Relaxed structures from a DFT study of SiH3SiH2 adsorbed on Si-terminated CoSi2(111) precovered with 4.0 (Cp) per nm²

They can include metastable forms and reference structures, such as a clean host or a free molecule. Learned potentials proposed many of the starting structures, and made any amorphous part.

A slab (C30Co48H30Si96), relaxed in rev-vdW-DF2 with the first 72 atoms held:
204
Lattice="13.1029 0 0 -6.5515 11.3475 0 0 0 30" pbc="T T F"
Si 4.368 0 6
Si 10.919 0 6
Si 1.092 1.891 6
Si 7.643 1.891 6
Si -2.184 3.783 6
Si 4.368 3.783 6
Si 1.092 5.674 6
Si 7.643 5.674 6
Si -2.184 7.565 6
Si 4.368 7.565 6
Si -5.46 9.456 6
Si 1.092 9.456 6
Co 2.184 0 6.772
Co 8.735 0 6.772
Co -1.092 1.891 6.772
Co 5.46 1.891 6.772
Co 2.184 3.783 6.772
Co 8.735 3.783 6.772
Co -1.092 5.674 6.772
Co 5.459 5.674 6.772
Co -4.368 7.565 6.772
Co 2.184 7.565 6.772
Co -1.092 9.456 6.772
Co 5.459 9.456 6.772
Si 0 0 7.544
Si 6.551 0 7.544
Si 3.276 1.891 7.544
Si 9.827 1.891 7.544
Si 0 3.783 7.544
Si 6.551 3.783 7.544
Si -3.276 5.674 7.544
Si 3.276 5.674 7.544
Si 0 7.565 7.544
Si 6.551 7.565 7.544
Si -3.276 9.456 7.544
Si 3.276 9.456 7.544
Si 2.184 0 9.088
Si 8.735 0 9.088
Si -1.092 1.891 9.088
Si 5.46 1.891 9.088
Si 2.184 3.783 9.088
Si 8.735 3.783 9.088
Si -1.092 5.674 9.088
Si 5.459 5.674 9.088
Si -4.368 7.565 9.088
Si 2.184 7.565 9.088
Si -1.092 9.456 9.088
Si 5.459 9.456 9.088
Co 0 0 9.861
Co 6.551 0 9.861
Co 3.276 1.891 9.861
Co 9.827 1.891 9.861
Co 0 3.783 9.861
Co 6.551 3.783 9.861
Co -3.276 5.674 9.861
Co 3.276 5.674 9.861
Co 0 7.565 9.861
Co 6.551 7.565 9.861
Co -3.276 9.456 9.861
Co 3.276 9.456 9.861
Si 4.368 0 10.633
Si 10.919 0 10.633
Si 1.092 1.891 10.633
Si 7.643 1.891 10.633
Si -2.184 3.783 10.633
Si 4.368 3.783 10.633
Si 1.092 5.674 10.633
Si 7.643 5.674 10.633
Si -2.184 7.565 10.633
Si 4.368 7.565 10.633
Si -5.46 9.456 10.633
Si 1.092 9.456 10.633
Si 6.471 0.021 12.187
Si 13.034 0.024 12.163
Si 3.34 1.881 12.184
Si 9.838 1.903 12.169
Si -0.062 3.757 12.167
Si 6.471 3.765 12.18
Si -3.228 5.633 12.165
Si 3.323 5.63 12.19
Si 6.445 7.549 12.157
Si -0.067 7.567 12.155
Si -3.208 9.513 12.171
Si 3.297 9.458 12.18
Co 7.593 9.486 12.836
Co 1.095 1.88 12.876
Co 7.599 1.905 12.922
Co 1.056 5.653 12.891
Co 7.612 5.654 12.877
Co 1.042 9.467 12.883
Co 10.89 0.016 13.055
Co 4.336 7.542 13.129
Co -2.212 7.577 13.068
Co 4.377 3.732 13.234
Co 10.905 3.765 13.165
Co 4.383 0.032 13.26
Si 8.654 7.583 13.281
Si 8.665 0.006 13.535
Si 2.136 3.767 13.533
Si 2.102 7.567 13.465
Si -4.411 11.343 13.529
Si 8.683 3.776 13.565
Si -1.055 5.672 13.697
Si 5.495 9.459 13.715
Si -0.999 1.885 13.756
Si 5.53 5.65 13.782
Si -1.03 9.46 13.799
Si 5.57 1.885 13.95
Si -5.177 9.375 15.114
Si 1.448 1.842 15.214
Si 7.913 1.949 15.248
Si 1.498 5.636 15.204
Si 7.97 5.659 15.217
Si 1.346 9.464 15.205
Si 11.316 0.018 15.34
Co -3.936 7.509 15.351
Si -1.703 7.547 15.356
Si 4.834 7.515 15.448
Si -1.696 3.715 15.476
Si 4.816 0.017 15.597
Si 4.825 3.783 15.572
Co 2.616 7.588 15.607
Co 9.1 0.047 15.726
Co 2.607 3.724 15.718
Co -3.958 11.226 15.722
Co 9.177 3.825 15.771
Co -0.629 5.654 15.945
Co 5.817 9.453 16.014
Co -0.617 1.78 16.13
Co 5.917 5.67 16.079
Co -0.743 9.405 16.205
Co 5.873 1.907 16.368
Si 3.565 9.482 16.503
Si -6.051 11.242 16.538
Si -3.047 9.238 16.633
Si 10.151 1.893 16.686
Si 0.531 3.772 16.717
Si 3.558 5.722 16.663
Si -2.916 5.795 16.659
Si 0.574 7.5 16.653
Si 7.148 7.595 16.678
Si 3.52 1.823 16.811
Si 7.152 3.834 16.814
Si 0.515 11.293 16.756
C -0.65 1.802 18.189
H 5.823 2.084 18.187
C -3.611 8.273 18.239
C -0.405 9.33 18.255
C -3.029 6.82 18.395
C 7.966 8.039 18.433
H 1.972 1.233 18.54
C 10.961 1.945 18.49
C 6.702 2.812 18.451
C 0.019 3.146 18.518
C 0.531 8.139 18.486
H 8.399 1.32 18.603
H 3.822 4.599 18.613
C 3.458 5.651 18.599
C 0.411 10.581 18.573
H -2.691 10.71 18.646
H -0.198 0.96 18.736
C 3.038 1.47 18.715
H -1.982 6.833 18.737
H 7.431 8.938 18.779
H -1.337 9.258 18.823
C 1.819 8.741 18.903
H 5.4 6.745 19.03
C 1.73 10.09 18.998
H 10.539 1.136 19.109
C 7.814 2.086 19.097
C 10.842 3.307 19.06
C -1.083 3.965 19.078
H 2.718 8.176 19.121
C 3.776 0.28 19.212
H 0.904 3.061 19.16
H 1.312 5.129 19.174
H 0.159 7.355 19.163
H -3.291 8.814 19.153
H -0.07 11.329 19.217
H 2.554 10.736 19.309
H 9.883 3.71 19.36
H 5.43 4.454 19.405
H -0.952 4.993 19.421
C 2.234 5.629 19.449
C 9.122 6.234 19.381
C 4.411 6.478 19.39
C 7.954 6.902 19.398
C 6.24 3.751 19.511
C 3.206 2.454 19.818
H 2.751 3.436 19.864
H 9.335 5.364 19.998
H 7.103 6.629 20.018
C 4.324 0.551 20.428
C 7.981 2.547 20.37
C 7.017 3.594 20.618
C 2.501 6.245 20.632
C 3.852 6.782 20.593
C 3.954 1.899 20.811
H -1.62 11.219 21.027
H 8.739 2.207 21.076
H 4.32 7.359 21.392
H 6.924 4.165 21.542
H 1.811 6.35 21.47
H 4.235 2.387 21.743
